DFT results

- a-InGaZnO4, O atom (neighbours Ga at 1.81 Å (which has 4 O), In at 2.12 Å (6 O), In at 2.32 Å (6 O)), non-defective cell, melt-quench realization 5, spectrum broadened by 1 eV, photon energies calibrated using the experimental ZnO peak: r2SCAN with a full core hole (remark: not checked against measurements; a learned potential made the glass) O K-edge XANES peak height (absolute cross section, peak 1 of 5) 0.91 Mb, cross section at the 2nd of 5 maxima in the O K-edge NEXAFS 0.77 Mb, σ_abs at the 3rd of 5 O K-edge peaks 0.90 Mb, σ_peak (O K-edge, peak 4 of 5) 0.42 Mb, σ_peak (O K-edge, peak 5 of 5) 0.44 Mb
- non-crystalline In–Ga–Zn oxide with [In]:[Ga]:[Zn] = 2:1:1, O atom (neighbours In at 2.07 Å (which has 6 O), In at 2.11 Å (5 O), In at 2.12 Å (5 O)), non-defective cell, melt-quench realization 4, spectrum broadened by 1 eV, photon energies calibrated using the experimental ZnO peak: r2SCAN with a full core hole (remark: not checked against measurements; a learned potential made the glass) O K-edge XANES peak height (absolute cross section, peak 1 of 4) 0.91 Mb, cross section at the 2nd of 4 maxima in the O K-edge NEXAFS 0.63 Mb, σ_abs at the 3rd of 4 O K-edge peaks 0.59 Mb, σ_peak (O K-edge, peak 4 of 4) 0.53 Mb
- non-crystalline In–Ga–Zn oxide with [In]:[Ga]:[Zn] = 4:2:3, O atom (neighbours Zn at 2.00 Å (which has 4 O), In at 2.09 Å (5 O), In at 2.20 Å (5 O), In at 2.45 Å (6 O); 2.23 Å from the defect) at an O vacancy (charge +2; the missing O was bonded to 2 In, 1 Ga and 1 Zn; nearest metals Zn at 2.0 Å, In at 2.3 Å, In at 2.4 Å, Ga at 2.5 Å and Ga at 2.7 Å), broadening of 1 eV, energy axis shifted so the ZnO peak matches experiment: r2SCAN with half a core hole (remark: not checked against measurements; a learned potential made the glass) O K-edge XANES peak height (absolute cross section, peak 1 of 3) 1.20 Mb, cross section at the 2nd of 3 maxima in the O K-edge NEXAFS 0.88 Mb, σ_abs at the 3rd of 3 O K-edge peaks 0.45 Mb
- amorphous In-Ga-Zn oxide (In:Ga:Zn = 5:1:6), O atom (of a hydroxyl; neighbours In at 2.10 Å (which has 4 O), In at 2.26 Å (6 O); H at 0.979 Å; 0.98 Å from the defect) at interstitial H (charge +1; as a hydroxyl; nearest metals Zn at 2.5 Å, Zn at 2.6 Å, In at 2.6 Å, In at 2.6 Å and In at 2.8 Å), 1 eV broadening, energy scale calibrated to ZnO's measured peak: r2SCAN with a full core hole (remark: not checked against measurements; a learned potential made the glass) O K-edge XANES peak height (absolute cross section, peak 1 of 2) 1.32 Mb, cross section at the 2nd of 2 maxima in the O K-edge NEXAFS 0.44 Mb